Computed values

Task: estimate the DFT-PBEsol result for the (110) surface of V3Cr5 (P4/mmm) (6.1 Å film).
Answer: vacuum work function 4.91 eV

Task: estimate the HLE17 result for the (110) face of Al<sub>2</sub>AuSc<sub>3</sub> (P4/mmm) (film 9.6 angstroms in thickness).
Answer: density of states within about 0.2 eV of the Fermi energy 1.066 states/eV per atom

Q: What does r2SCAN+D3(BJ) give for V4Se7S (P3m1) (remark: doubtful: it includes the strain energy of another functional's geometry)?
A: The ΔE<sub>f</sub> is -0.86 eV atom⁻¹.

Q: What does DFT-HSE06 give for HgRbBr<sub>3</sub> (C2/m)?
A: The computed minimum direct band gap is 3.455 eV.